intermetallic MgRh4Zn2Sn (space group R-3m, no. 166) was studied in DFT (r2SCAN), where its interband ε_2 at 3 eV equals 9.6 and its interband ε_2 at 5 eV equals 6.7.

Within DFT (r2SCAN), intermetallic Mg13Ga3 (space group Amm2, no. 38) is found to have an interband ε_2 at 0.5 eV of 220, an interband ε_2 at 0.75 eV of 118, an interband ε_2 at 1 eV of 84, an interband ε_2 at 1.25 eV of 55, an interband ε_2 at 1.5 eV of 36 and an interband ε_2 at 2 eV of 16.

Within DFT (r2SCAN), Sc6Ag2CO (space group Fm-3m, no. 225) is found to have an interband ε_2 at 3 eV of 11 and an interband ε_2 at 5 eV of 6.4.

Within DFT (r2SCAN), intermetallic SrMg8Ga4 (space group I4/mmm, no. 139) is found to have an interband ε_2 at 0.5 eV of 97, an interband ε_2 at 0.75 eV of 57, an interband ε_2 at 1 eV of 49, an interband ε_2 at 1.25 eV of 42, an interband ε_2 at 1.5 eV of 37 and an interband ε_2 at 2 eV of 21.

calcium aluminum phosphide (Ca3Al3P) (space group P21/m, no. 11) was studied in DFT (r2SCAN), where its interband ε_2 at 0.5 eV equals 36, its interband ε_2 at 0.75 eV equals 11, its interband ε_2 at 1 eV equals 8.0, its interband ε_2 at 1.25 eV equals 11, its interband ε_2 at 1.5 eV equals 11 and its interband ε_2 at 2 eV equals 21.

calcium rhodium oxide (CaRh4O8) (space group R-3m, no. 166) was studied in DFT (r2SCAN), where its interband ε_2 at 3 eV equals 5.6 and its interband ε_2 at 5 eV equals 5.2.

Within r2SCAN+rVV10, barium platinum iodide (Ba4Pt2I) (space group R-3m, no. 166) is found to have an interband ε_2 at 3 eV of 3.3 and an interband ε_2 at 5 eV of 3.4.

Within DFT (r2SCAN), intermetallic UNpNiOs (space group F-43m, no. 216) is found to have an interband ε_2 at 0.5 eV of 40, an interband ε_2 at 0.75 eV of 49, an interband ε_2 at 1 eV of 51, an interband ε_2 at 1.25 eV of 53, an interband ε_2 at 1.5 eV of 53 and an interband ε_2 at 2 eV of 49.

Within DFT (r2SCAN), strontium yttrium rhodium antimonide (Sr2YRh4Sb3) (space group P-4m2, no. 115) is found to have an interband ε_2 at 0.5 eV of 41, an interband ε_2 at 0.75 eV of 37, an interband ε_2 at 1 eV of 29, an interband ε_2 at 1.25 eV of 18, an interband ε_2 at 1.5 eV of 12 and an interband ε_2 at 2 eV of 11.

Within DFT (r2SCAN), intermetallic BaPd2Zn9 (space group I41/amd, no. 141) is found to have an interband ε_2 at 3 eV of 11 and an interband ε_2 at 5 eV of 4.5.

Zr3Ir5 (space group Cmmm) was studied in DFT (r2SCAN), where its interband ε_2 at 0.5 eV equals 50, its interband ε_2 at 0.75 eV equals 38, its interband ε_2 at 1 eV equals 31, its interband ε_2 at 1.25 eV equals 35, its interband ε_2 at 1.5 eV equals 30 and its interband ε_2 at 2 eV equals 26.

Within DFT (r2SCAN), intermetallic YMg2Rh (space group Cmcm, no. 63) is found to have an interband ε_2 at 3 eV of 11 and an interband ε_2 at 5 eV of 4.9.

Tb2Ru3Si5 (space group Ibam) was studied in DFT (r2SCAN), where its interband ε_2 at 3 eV equals 13 and its interband ε_2 at 5 eV equals 13.

intermetallic Sc8RhGa3 (space group P63mc, no. 186) was studied in DFT (r2SCAN), where its interband ε_2 at 0.5 eV equals 65, its interband ε_2 at 0.75 eV equals 39, its interband ε_2 at 1 eV equals 28, its interband ε_2 at 1.25 eV equals 36, its interband ε_2 at 1.5 eV equals 32 and its interband ε_2 at 2 eV equals 20.

Within DFT (r2SCAN), CaIrO3 (space group Cmcm) is found to have an interband ε_2 at 0.5 eV of 12, an interband ε_2 at 0.75 eV of 13, an interband ε_2 at 1 eV of 4.1, an interband ε_2 at 1.25 eV of 1.4, an interband ε_2 at 1.5 eV of 1.0 and an interband ε_2 at 2 eV of 0.45.

NaSnS2 (space group R-3m) was studied in DFT (r2SCAN), where its interband ε_2 at 3 eV equals 6.0 and its interband ε_2 at 5 eV equals 14.